Compound	Symmetry	Method	B0 [GPa]
GeSeO	No. 144	PET-MAD-S 1.6 (machine-learned potential)	35
PuGa	No. 65	MACE-MPA-0 (machine-learned potential)	72
Li2InGaSe4	No. 121	r2SCAN	17
V4Nb	R-3m	MACE-MPA-0 (machine-learned potential)	159